Simulation summary

Q: What does r2SCAN + transition-state theory with a kT/h prefactor give for threefold-coordinated Si atom bonded to two Si and one O, close to the HfSiO4/Si(001) interface (0.7 Å into the Si from interface 1, the upper (001) face of Si against HfSiO4, total charge 0, reaction: Si-H + HCl → Si-Cl + H2) (remark: one path at one site in one model; the products have a lower arrangement; not checked against measurements)?
A: The log10 of the zero-point-corrected reverse rate per second (at 125 °C) is -5.6 and the log10 of the zero-point-corrected reverse rate per second (at 400 °C) is 2.2.

Task: estimate the r²SCAN result for Sn on In's site next to interstitial H in zinc-blende InP (space group F-43m) (charge 0, atom: Sn with 4 P at 2.61 to 3.11 Å, part of the defect).
Answer: Bader charge of Sn (ground state) 0.69 e

Q: What does r2SCAN on HSE06 geometries give for a pair made of a C atom occupying an Al lattice site and a Ge atom occupying an Al lattice site (C_Al–Ge_Al) in α-Al2O3 (space group R-3c) (charge +1, spin 1/2, about C3 symmetry, nucleus: Al with 6 O at 1.82 to 2.16 Å, 2.99 Å from the atom with the most spin, mean of 3 alike) (remark: the isotropic part lacks core polarization)?
A: The isotropic ²⁷Al hyperfine coupling a is 6.18 MHz and the axial ²⁷Al hyperfine coupling b (A∥ = a + 2b) is 1.18 MHz.

Task: estimate the r2SCAN ΔSCF on r2SCAN+rVV10 geometries result for a Ti atom (in C8H25N4Ti; bonded to 4 N, and to O of the surface) of reacted Ti(NMe2)4 (turned into C8H25N4Ti (with H from the slab, on O)) on OH/NH-terminated β-Si3N4(0001) with 6.0 OH nm⁻² and 6.0 NH nm⁻² (adsorption density 0.67 nm⁻²) (remark: not checked against measurements; the surface is metastable, as it has a lower form; other products may be lower; less sure for a transition metal in a compound).
Answer: core-level Ti 2p3/2 binding-energy shift (relative to Ti bonded to 4 N in gaseous Ti(NMe2)4) 0.66 eV, initial-state part of the Ti 2p3/2 shift (relative to Ti bonded to 4 N in gaseous Ti(NMe2)4) 1.53 eV and final-state (screening) part of the Ti 2p3/2 shift (relative to Ti bonded to 4 N in gaseous Ti(NMe2)4) -0.87 eV

Task: estimate the r2SCAN on HSE06 geometries result for a pair made of a F atom occupying an O lattice site and a Ge atom occupying a La lattice site (F_O–Ge_La) in A-type La2O3 (charge +1, spin 1/2, on the O site with 6 La at a mean 2.73 Å, about Cs symmetry, nucleus: O with 1 Ge at 1.93 Å and 3 La at 2.50 to 2.58 Å, 1.93 Å from the atom with the most spin) (remark: this charge is never the stable one).
Answer: quadrupole coupling eQVzz/h of ¹⁷O -4.53 MHz and net spin on the atom (in its Voronoi cell) 0.138 electrons

Q: What does HSE06 on r2SCAN geometries give for an O atom (bonded to 1 In and 2 Ga at 1.99 to 2.11 Å) in amorphous oxide with a metal composition of In:Ga:Zn = 1:4:1 (defect-free, melt-quenched sample 8) (remark: such values missed their lab check; a learned potential made the glass)?
A: The quadrupole coupling C_Q of ¹⁷O is 3.53 MHz.

Task: estimate the transition-state theory on PBEsol with r2SCAN+rVV10's prefactor result for a single Pt adatom at a square-microfacet (A-type) step on the Ir(111) surface (remark: the same calculation in r2SCAN+rVV10 missed its lab check on barriers).
Answer: rate per path of descending the step by a hop (25 °C) 400000 s⁻¹, rate per path of descending the step by a hop (100 °C) 8.4e+06 s⁻¹, rate per path of descending the step by a hop (250 °C) 2.7e+08 s⁻¹ and rate per path of descending the step by a hop (400 °C) 1.9e+09 s⁻¹

Q: What does HSE06 on r2SCAN geometries give for an In atom (bonded to 6 O; 2.80 Å from the defect) at interstitial H (charge -1; as a hydroxyl; nearest metals In at 2.6 Å, In at 2.7 Å, Ga at 2.7 Å, In at 2.8 Å and In at 3.0 Å) in amorphous oxide with a metal composition of In:Ga:Zn = 2:1:2 (remark: such values missed their lab check, which had only other elements; a learned potential made the glass; it may ionize in a larger cell; metals trap two of the electrons, and in HSE06 such forms are almost never as stable as charge +1; includes a lasting rearrangement of the glass)?
A: The quadrupole coupling C_Q of ¹¹⁵In is -334 MHz.